Task: estimate the harmonic transition-state theory on RPBE//rev-vdW-DF2 result for the Mo(111) surface reaction Cp → cyclo[CCHCHCHCH] + H (all species adsorbed).
Answer: log10 of the forward rate constant in s⁻¹ (200 °C) 2.9, log10 of the forward rate constant in s⁻¹ (300 °C) 4.6, log10 of the forward rate constant in s⁻¹ (400 °C) 5.8 and log10 of the backward rate constant in s⁻¹ (300 °C, per site at unit coverages) 4.3

Q: What does harmonic transition-state theory on rev-vdW-DF2 give for the reaction Ru(EtCp)2* + O* → Ru(cyclo[C(CHCH3)CHCHCHCH])(EtCp)* + OH* on Ru(0001) precovered with 7.5 O per nm² (slab area 1.59 × 10⁻¹⁴ cm² per cell) (remark: this method missed its lab check on clean surfaces' barriers; may be too fast, as any rise to the separated fragments isn't counted)?
A: The log10 of the forward rate constant in s⁻¹ (200 °C, per site at unit coverages) is -2.7, the log10 of the forward rate constant in s⁻¹ (300 °C, per site at unit coverages) is 0.1 and the log10 of the forward rate constant in s⁻¹ (400 °C, per site at unit coverages) is 2.1.